Q: What does HSE06 on r²SCAN geometries give for V-doped β-Ga2O3 (C2/m, 8.33% of Ga sites substituted, 3.2×10²¹ cm⁻³) (periodic array of neutral dopants, site beside 6 O, at the undoped r2SCAN lattice, no spin-orbit coupling) (remark: not checked against measurements)?
A: The average energy above E_V of the second-lowest majority-spin V d-derived level in the CB is 7.22 eV, the bottom of the second-lowest majority-spin V d level in the conduction band above the valence band edge is 6.61 eV, the second-lowest majority-spin V d CB-level top, E − E_VBM is 7.67 eV, the filling of the second-lowest majority-spin V d level in the conduction band is 0.0 % and the V weight of the second-lowest majority-spin V d level in the CB is 58 %.

Q: What does HSE06 on r²SCAN geometries give for SiGe (F-43m) at a substitutional V doping level of 7.3×10²⁰ cm⁻³ (Si-site dopant fraction x = 3.12%) (ordered alloy, periodic array of neutral dopants, at the undoped r2SCAN lattice, no spin-orbit coupling) (remark: not checked against measurements)?
A: The average energy above E_V of the second-lowest majority-spin V d-derived level in the CB is 1.85 eV, the bottom of the second-lowest majority-spin V d level in the conduction band above the valence band edge is 1.85 eV, the second-lowest majority-spin V d CB-level top, E − E_VBM is 1.85 eV, the filling of the second-lowest majority-spin V d level in the conduction band is 0.0 % and the V weight of the second-lowest majority-spin V d level in the CB is 42 %.